## ZrPd3Cd2 (P-3m1), (0001) surface
r2SCAN results
surface energy: 1.1 J/m2

## Pt5CuBe (P4/mmm)
r2SCAN results
energy of formation: -0.2 eV/atom

## pilsenite (Bi4Te3)
r2SCAN+D4 results
energy of formation: -0.2 eV/atom

## NaAlGe2As4 (I-4)
HSE06 results
calculated least direct gap: 0.82 eV

## Cs2PbHgF6 (Fm-3m)
HSE06 results
calculated band gap: 3.5 eV

## alpha-Sr3(PO4)2 (R-3m)
r2SCAN+rVV10 results
density: 4.59 g/cm³
energy above competing phases: -63 meV/atom
cohesive energy: 5.97 eV/atom
observed: density = 4.53 g/cm³ (trigonal)

## Li4ZnF6 (C2/m)
r2SCAN results
density: 3.35 g/cm³
cohesive energy: 4.17 eV/atom

## Na2HgSnSe4 (I-4)
r2SCAN+rVV10 results
net moment: 0.0 μB/atom

## LuMgCd (P63/mmc)
r2SCAN results
bulk modulus: 55 GPa

## ScTi3B4N2 (R-3m)
PBE results
volume: 9 Å³/atom

## Li3MnPS (P4/nmm)
r2SCAN+rVV10 results
energy of formation: -1.1 eV/atom

## Rb3VF6 (R-3m)
r2SCAN+U results
remark: the magnetic order is undecided
largest atomic moment: 1.54 μB
magnetisation: 0.12 T
lead of parallel spins over the best other order: 0.0 meV per magnetic atom

## MnBrCl (Pna21)
r2SCAN+U results
energy of formation: -1.4 eV/atom

## Fe3SbO6 (P1)
r2SCAN+U results
density: 5.77 g/cm³
energy above competing phases: 31 meV/atom

## Li3MoBr6 (R32)
r2SCAN+D4 results
density: 4.21 g/cm³

## ReMnAl2 (P4mm)
r2SCAN results
largest atomic moment: 2.21 μB
magnetisation: 0.00 T
size of the spin polarisation at Fermi level: 0.0 %
lead of parallel spins over the best other order: -144 meV per magnetic atom

## LuRe2B2C (I4/mmm)
r2SCAN results
energy of formation: -0.2 eV/atom

## BaFeTeO6 (P312)
r2SCAN+U results
remark: the magnetic order is undecided
largest atomic moment: 3.41 μB
magnetisation: 0.35 T
lead of parallel spins over the best other order: 0.4 meV per magnetic atom

## BiPO4 (P21/m)
DD-r2SCANH with spin-orbit coupling results
excess of the least direct gap over the band gap by DD-r2SCANH: 0.13 eV

## Li2VN2 (Ibam)
r2SCAN results
density: 2.87 g/cm³
cohesive energy: 4.43 eV/atom

## BaReF6 (R-3)
r2SCAN results
density: 6.29 g/cm³
energy above competing phases: -95 meV/atom
cohesive energy: 4.98 eV/atom

## Cu2CdHfTe4 (P-42m)
HSE06 results
calculated band gap: 2.3 eV

## TiMoN2 (P-6m2)
a learned potential, which relaxed it where DFT didn't results
volume, as a learned potential alone relaxes it: 9.70 Å³ per atom
formation energy, as a learned potential alone relaxes it: -1.044 eV per atom
energy above rivals, as a learned potential alone relaxes it: 78 meV per atom

## KGdPdO3 (C2/m)
r2SCAN results
shear modulus: 47.6 GPa
Young's modulus: 121 GPa